Simulation summary

formula  space group  theory  remark  result
orthorhombic FeO8PuSc2  Cmmm  r²SCAN+U shifted to the HSE06 gap  -  calculated onset above band gap 0.10 eV; onset of direct absorption at 10 per μm 2.66 eV; direct absorption at 589 nm 0.00 per μm; efficiency of an ideal solar cell 0.5 μm thick by direct absorption 10.0 %
triclinic Li2MgO8W2  P-1  r2SCAN meta-GGA  -  quadrupole coupling size (Mg) 4.32 MHz; highest NQR line (Mg) 1.17 MHz; field gradient Vzz (W) 25.3 ×10²¹ V/m²; field gradient's asymmetry (W) 0.49
tetragonal Al2Ga2Sr  I4/mmm  r2SCAN meta-GGA  -  volume 22 Å³ per atom
orthorhombic CrMo6Nb  Amm2  r2SCAN meta-GGA  -  site moments (Nb) -0.17 μB; site moments (Cr) 1.32 μB
monoclinic CoCl2·4H2O  P2_1/c  HSE06 hybrid DFT  -  calculated band gap 4.9 eV
monoclinic ErN3O9  P2_1/c  r²SCAN+rVV10  -  elastic constant (C44) 9.9 GPa; elastic constant (C55) 11.1 GPa; elastic constant (C66) 18.4 GPa; elastic constant (C15) -5.1 GPa; elastic constant (C25) -3.3 GPa; elastic constant (C35) -6.2 GPa
orthorhombic GaPd8Sn2  Immm  r2SCAN meta-GGA  -  mean Bader basin volume (Pd) 17.0 Å³; mean Bader basin volume (Ga) 12.2 Å³; mean Bader basin volume (Sn) 15.5 Å³
orthorhombic LiPaSe4Zr  Imma  r²SCAN+rVV10  -  site moments (Pa) 1.00 μB; site moments (Zr) 0.41 μB
orthorhombic FOSm  Pnma  r2SCAN meta-GGA  4f levels left out  calculated least direct gap 5.76 eV
monoclinic GaLa4Pd  C2/c  r2SCAN meta-GGA  -  shear modulus 14.6 GPa; Young's modulus 37.8 GPa; Poisson ratio 0.29; density 6.92 g/cm³; hydrostatic bulk modulus 26.1 GPa; universal anisotropy index 1.7
orthorhombic AuCaGaMg  Cmc2_1  r2SCAN meta-GGA  -  permittivity at 633 nm (ε1) 1.3; permittivity at 633 nm (ε2) 16
V2CrFe  P4/mmm  r2SCAN meta-GGA  -  mean spins with what they induce (V) 1.63 μB; mean spins with what they induce (Cr) 1.81 μB; mean spins with what they induce (Fe) 1.97 μB
monoclinic Np2O7Tl2  C2/m  r2SCAN meta-GGA  -  electron density of states mass 6.5 m_e; effective density of conduction states at 300 K 4.2e+20 per cm³; distance to the next conduction band of its spin 0.12 eV; hole mass 21 m_e; hole density of states mass 18 m_e; effective density of valence states at 300 K 1.9e+21 per cm³
Ta(NH3)3F5  P21/c  r²SCAN+rVV10  -  hole mass (along b) 5.7 m_e; hole mass (along a) 9.6 m_e
orthorhombic GaMg2Pd2Sc  Pmc2_1  r2SCAN meta-GGA  -  nearest neighbours (Pd–Ga) 2.56 Å; nearest neighbours (Mg–Pd) 2.67 Å; nearest neighbours (Sc–Pd) 2.79 Å
HfTiAsP  P-6m2  r2SCAN meta-GGA  -  states at the Fermi level 0.31 per eV per atom